* amorphous SiO$_2$ with 4.1 OH/nm², reaction [C8H17O3P]H* + Hf(NMe2)4 → [C8H17O3P]Hf(NMe2)3* + HNMe2 (Hf(NMe2)4 = tetrakis(dimethylamido)hafnium) at a full inhibitor layer of octylphosphonic acid (bound by OctPO3H2 + OH* → PC8H18O3* + H2O; 4.1 per nm²), 1.45 nm² supercell: rev-vdW-DF2//r²SCAN+rVV10 (remark: not checked against measurements; a product has no bond to the surface, and might desorb; one patch of a glass that a learned potential made; the slab has a lower form) ΔE, separated reactants → adsorbed products 1.42 eV
* amorphous TiO$_2$ with 4.1 OH/nm², reaction O-H* + Mo(C6H6)2 → O-Mo(C6H6)(C6H6·H)*, 1.46 nm² supercell: optB88-vdW//r²SCAN+rVV10 (remark: not checked against measurements; a structure isn't fully relaxed; one patch of a glass that a learned potential made) ΔE, separated reactants → adsorbed products -1.29 eV
* hydrogen-passivated Si$_{0.5}$Ge$_{0.5}$(100)-(2×1) surface with a single H on every dimer atom, reaction Si-H* + MoOCl4 → Si-Cl* + MoHOCl3, 1.22 nm² supercell: r²SCAN+rVV10 (remark: not checked against measurements; one random arrangement of the alloy) ΔE, separated reactants → adsorbed products -0.47 eV, overall reaction energy, separated reactants to separated products -0.23 eV, product desorption energy 0.24 eV
* amorphous WO$_3$ slab with a surface OH density of 4.1 per nm², modeling the native oxide on tungsten, reaction [C2H3O2]* + MoCl5 → Cl* + [C2H3O2]MoCl4 at a full inhibitor layer of acetic acid (bound by AcOH + OH* → C2H3O2* + H2O; 3.4 per nm²), 1.46 nm² supercell: r²SCAN+rVV10 (remark: not checked against measurements; one patch of a glass that a learned potential made) ΔE, separated reactants → adsorbed products -0.74 eV, overall reaction energy, separated reactants to separated products -0.09 eV